Computed values

DFT-r2SCAN run on amorphous mixed oxide of indium, gallium and zinc in the atomic proportions 10:1:1, In atom (neighbours O at 2.19, 2.20, 2.21, 2.22, 2.24 and 2.33 Å; nearest metal Zn at 3.02 Å; 4.65 Å from the defect) at an O vacancy (charge +1; the missing O was bonded to 3 In and 1 Zn; nearest metals In at 2.2 Å, In at 2.2 Å, Zn at 2.7 Å, In at 2.8 Å and Zn at 3.7 Å) (remark: a learned potential made the glass; this form is never the stable one in HSE06) finished: net s spin on the atom (in its PAW sphere) = 0.004 electrons, net p spin on the atom (in its PAW sphere) = 0.004 electrons, net d spin on the atom (in its PAW sphere) = 0.002 electrons
ωB97M-V//r²SCAN+rVV10 run on clean In₂O₃(111) surface of the bixbyite phase, ligand transfer O* + TiF4 → O-TiF3* + F*, which hands F to a top In atom (originally bonded to 5 O), periodic surface cell, 1.78 nm² in area (remark: not checked against measurements) finished: adsorption energy before reaction (negative if bound) = -1.94 eV